DFT results

CrP2H (R-3m) by r²SCAN+rVV10 → lowest zone-centre optical mode frequency 82 cm-1, maximum zone-center phonon frequency with LO-TO splitting 2343 cm-1